Ta$_2$Al$_3$C$_4$ [P6$_3$/mmc], (11$\bar{2}$0) plane strained biaxially by +2%
functional: r2SCAN
computed energy band gap: 0.0 eV

LaLuAl2O6 [Imm2]
functional: PBEsol
remark: doubtful
hole conductivity effective mass (directional harmonic mean): 0.985 m_e

Ba$_3$Ru$_2$SnO$_9$ [Cmmm]
functional: SevenNet-l3i5 (machine-learned potential)
lowest zone-center optical phonon frequency (negative if imaginary): 81.28 1/cm

thortveitite-type Mg$_2$As$_2$O$_7$, uniaxial strain ∥ [100]: +2%
functional: PBE
d$_{max}$ from As to its first coordination shell: 1.747 Å
avg. transverse strain ε$_T$: -0.518 %

Fe [I4/mmm], -3.6% biaxial strain in the (110) plane
functional: PBEsol
density of states N(E) averaged over approximately E$_F$ ± 0.4 eV: 1.401 states/eV per atom
largest on-site spin moment: 0.985 μB
strain energy: 31.59 meV/atom
average in-plane stress (σ$_{xx}$ + σ$_{yy}$)/2 (tensile > 0): -14.21 GPa
observed: unstrained Fe (γ, Fm-3m): ordered moment = 0.7 μB (for Fe, neutron diffraction)

PbTi2SnO6 [P4/mmm], at 12 GPa
functional: HSE06
computed smallest direct gap: 2.164 eV

WMoS4 [P-3m1], +1% biaxial strain in the (0001) plane
functional: r2SCAN+D3(BJ)+SOC
volume: 18 Å³/atom

InS, sheet, +1.5% uniaxial strain in its plane, at right angles to a shortest lattice vector, other dimensions held
functional: LDA
computed smallest direct gap: 1.786 eV